Simulation summary

compound & symmetry & system & theory & remark & result \\
\hline
Mg$_{5}$Pb & R32 & - & LDA (VWN) & doubtful & N(E) within ~0.4 eV of E$_{F}$ 0.477 states/eV per atom \\
RuSi2 & Fm-3m & - & PBEsol & - & N(E) within ~0.4 eV of E$_{F}$ 0.622 states/eV per atom \\
Heusler Co$_{2}$FeSi & - & vanadium at the iron position, substitution level 1/8 & PBEsol & doubtful & N(E) within ~0.4 eV of E$_{F}$ 0.842 states/eV per atom; spin polarisation of the electronic states near the Fermi level -35.80 % \\
HfTiC & R3m & phosphorus at the carbon position, doped with 8.33% phosphorus and biaxially strained by +0.5% in the (0001) plane & PBE & - & N(E) within ~0.4 eV of E$_{F}$ 0.612 states/eV per atom \\
MnP-type platinum silicide & - & neutral interstitial platinum, 32 atoms/cell & SCAN & - & N(E) within ~0.4 eV of E$_{F}$ 0.227 states/eV per atom \\
GaBNSb & Pmn2$_{1}$ & - & r2SCAN & - & N(E) within ~0.4 eV of E$_{F}$ 0.087 states/eV per atom \\
TiSnS$_{2}$Se$_{2}$ & P3m1 & phosphorus at the sulfur position (site 2 of 2), doped with 25% phosphorus & LDA & - & N(E) within ~0.4 eV of E$_{F}$ 0.338 states/eV per atom \\
GeAs$_{3}$ & Im$\bar{3}$m & - & PBEsol & doubtful & N(E) within ~0.4 eV of E$_{F}$ 0.377 states/eV per atom \\
CoNiIn$_{2}$ & P4/mmm & aluminum at the nickel position, doped with 25% aluminum & PBEsol & - & N(E) within ~0.4 eV of E$_{F}$ 0.573 states/eV per atom; spin polarisation of the electronic states near the Fermi level -23.67 %; M$_{tot}$ per cell 2.25 Bohr magnetons; largest atomic spin magnetic moment 0.691 Bohr magnetons \\
Si$_{2}$CGe & Pmm2 & - & PBEsol & - & N(E) within ~0.4 eV of E$_{F}$ 0.190 states/eV per atom \\
Ta$_{2}$PdSe$_{6}$ & - & chlorine at the selenium position (site 3 of 3) in a sheet, doped with 5.56% chlorine & optB88-vdW & - & N(E) within ~0.4 eV of E$_{F}$ 0.204 states/eV per atom \\
InGaNAs & R3m & neutral As-on-In antisite, 28-atom cell & PBE & - & N(E) within ~0.4 eV of E$_{F}$ 0.095 states/eV per atom \\
Ni2In-type MnNiGe & - & - & r2SCAN & - & N(E) within ~0.4 eV of E$_{F}$ 0.540 states/eV per atom; spin polarisation of the electronic states near the Fermi level -38.30 %; largest atomic spin magnetic moment 3.592 Bohr magnetons \\
TiTa$_{2}$Nb$_{2}$N$_{5}$ & C2/m & oxygen at the nitrogen position (next to 2 Nb, 3 Ta and 1 Ti), doped with 10% oxygen & PBEsol & - & N(E) within ~0.4 eV of E$_{F}$ 0.361 states/eV per atom \\
Ca$_{3}$ZnCu$_{2}$O$_{6}$ & P2/m & nitrogen at the oxygen position (site 3 of 4), doped with 16.7% nitrogen & PBE & - & N(E) within ~0.4 eV of E$_{F}$ 0.240 states/eV per atom \\
CoAgCu$_{2}$ & P3m1 & - & r2SCAN & - & N(E) within ~0.4 eV of E$_{F}$ 0.453 states/eV per atom; spin polarisation of the electronic states near the Fermi level -42.01 %; largest atomic spin magnetic moment 2.070 Bohr magnetons \\
Na$_{4}$MgAu & I422 & lithium at the magnesium position, substitution level 1/4 & PBEsol & - & N(E) within ~0.4 eV of E$_{F}$ 0.389 states/eV per atom \\
PbSi$_{4}$Ge$_{5}$ & I$\bar{4}$m2 & carbon at the germanium position (site 1 of 3), substitution level 1/25 & PBE & - & N(E) within ~0.4 eV of E$_{F}$ 0.140 states/eV per atom \\
NaPt$_{3}$B & P6/mmm & selenium at the boron position, doped with 25% selenium & PBEsol & - & N(E) within ~0.4 eV of E$_{F}$ 0.339 states/eV per atom \\
Mo$_{3}$Re & P4/mmm & tantalum at the molybdenum position (next to 8 Mo), doped with 8.33% tantalum & r2SCAN & - & N(E) within ~0.4 eV of E$_{F}$ 0.719 states/eV per atom \\
WZrS3Se & P3m1 & - & PBE+D3(BJ) & - & N(E) within ~0.4 eV of E$_{F}$ 0.227 states/eV per atom \\
Zr2Rh & I4/mcm & Ni substituting for Rh, 1 in 8 & LDA & - & N(E) within ~0.4 eV of E$_{F}$ 1.259 states/eV per atom \\
ordered Sn$_{0.5}$Ge$_{0.5}$ & Fmmm & at a (001) biaxial strain of +3% & LDA & - & N(E) within ~0.4 eV of E$_{F}$ 0.479 states/eV per atom \\
RhNi$_{5}$Al$_{6}$ & P4/mmm & - & LDA & - & N(E) within ~0.4 eV of E$_{F}$ 0.403 states/eV per atom \\
IrNiSi$_{2}$ & Pmn2$_{1}$ & platinum at the nickel position, doped with 12.5% platinum & PBE & - & N(E) within ~0.4 eV of E$_{F}$ 0.209 states/eV per atom \\
SrAg$_{2}$ & Imma & lanthanum at the strontium position, doped with 25% lanthanum & r2SCAN & - & N(E) within ~0.4 eV of E$_{F}$ 0.489 states/eV per atom \\
YCo2Ge2 & I4/mmm & Fe substituting for Co, 1 in 10 & PBEsol & - & N(E) within ~0.4 eV of E$_{F}$ 0.690 states/eV per atom \\
WC-type niobium nitride & - & - & PBE & - & N(E) within ~0.4 eV of E$_{F}$ 0.131 states/eV per atom \\
TiIrO$_{4}$ & Cmmm & - & PBE & - & N(E) within ~0.4 eV of E$_{F}$ 0.359 states/eV per atom \\
tetragonal zirconium trialuminide & - & zinc at the aluminum position (site 2 of 3), doped with 16.7% zinc & r2SCAN & - & N(E) within ~0.4 eV of E$_{F}$ 0.281 states/eV per atom \\
WAu$_{3}$ & Fm$\bar{3}$m & - & TPSS & doubtful & N(E) within ~0.4 eV of E$_{F}$ 0.864 states/eV per atom \\
PtCuAl$_{4}$ & P4/mmm & - & SCAN & - & N(E) within ~0.4 eV of E$_{F}$ 0.332 states/eV per atom \\